Calculations on a Cr dopant on a Ga site in β-gallium oxide in C2/m, no. 12 (octahedral Ga site, neutral, 3 unpaired electrons, averaged over directions) with HSE06 (partly with r²SCAN force constants) + T-matrix and Boltzmann transport (remark: the same calculation in r2SCAN missed its lab check; leaves out scattering by the defect's spin or reorientation) yield a κ$_L$ at 300 K with 1 × 10¹⁷ defects/cm³ of 16.2 W/(m·K), a lattice component of the thermal conductivity at 300 K with 1 × 10¹⁸ defects per cm³ of 16.2 W/(m·K), a κ$_L$ at 300 K with 1 × 10¹⁹ defects/cm³ of 16.2 W/(m·K), a phonon thermal conductivity at 300 K and a defect density of 1 × 10²⁰ cm⁻³ of 15.9 W/(m·K) and a κ$_{ph}$ (T = 300 K, n$_{def}$ = 1 × 10²¹ cm⁻³) of 13.7 W/(m·K).
Calculations on a Sn dopant on an Al site in wurtzite aluminum nitride (charge -1, no free-carrier scattering, 1e20 defects/cm³, averaged over directions) with r²SCAN + T-matrix and Boltzmann transport (remark: this method missed its lab check on dopants that give free carriers; the defect's scattering is probably a little low) yield a k$_L$ (T = 300 K, boundary scattering length 20 nm) of 26.2 W/(m·K), a k$_L$ (T = 300 K, boundary scattering length 100 nm) of 49.1 W/(m·K) and a k$_L$ (T = 300 K, boundary scattering length 1000 nm) of 67.9 W/(m·K).